DFT results

Within harmonic transition-state theory on r2SCAN+rVV10//rev-vdW-DF2, the reaction IrCp(CO)2* → Ir(CO)2* + (Cp)* on Ir(111) precovered with 5.6 CO per nm² (slab cell with a surface area of 1.61 nm²) (remark: the same calculation in rev-vdW-DF2 missed its lab check on clean surfaces' barriers; an adsorbate's ring lies on the surface, and has nearly left its metal; may be too fast, as any rise to the separated fragments isn't counted) is found to have a 200 °C forward rate constant, log10(k/s⁻¹) of 7.7, a 300 °C forward rate constant, log10(k/s⁻¹) of 8.6 and a 400 °C forward rate constant, log10(k/s⁻¹) of 9.3.